DFT results

With LDA, we obtain for V_Bi^× (site 2 of 2) in ordered BiSbSe0.5Te2.5 (Cm, No. 8) (30 atoms per supercell) a maximum local spin moment of 0.211 μB. Calculations on the ordered GaP0.5As0.25Sb0.25(11-20) surface (R3m, No. 160) (4.1-Å-thick slab) with GGA-PBE yield a CBM depth below vacuum of 3.71 eV.